Calculated properties

GaN(10$\bar{1}$0) with coadsorbed OH (one on each surface Ga) and H (one on each surface N), etch step *NH + HF(g) → F (on 1 Ga) + *NH-H (HF splitting its H-F bond), 0.99 nm² cell
functional: r2SCAN+rVV10
remark: not checked against measurements
activation barrier (from the adsorbed state): 1.79 eV
transition-state energy (relative to the separated reactants): 0.92 eV
reverse barrier: 0.28 eV

Ru(CO)4 adsorbed on Ru(0001) precovered with 7.9 CO per nm², 1.02 nm² cell
functional: r2SCAN+rVV10//rev-vdW-DF2
remark: the same calculation in rev-vdW-DF2 missed its lab check on clean surfaces; a ligand is bound by another atom than usual
adsorption energy (negative if bound): -3.95 eV

Si dangling bond back-bonded to three N atoms near the Si$_{3}$N$_{4}$/GaN(1$\bar{1}$00) interface, 4.5 Å into the amorphous Si3N4 from interface 1
functional: HISS
remark: one site in one model; the same calculation in HSE06 missed its lab check
effective correlation energy U (charge 0): 0.18 eV

cobalt silicide Co$_{2}$Si in Pnma, randomly distributed O interstitials, 12.0 per 100 lattice sites, begun with parallel moments
functional: DFT-PBEsol
remark: any ferromagnetism of this host is weak, and may not be real
mean size of an atom's magnetic moment: 0.43 μB
largest size of an atom's magnetic moment: 1.20 μB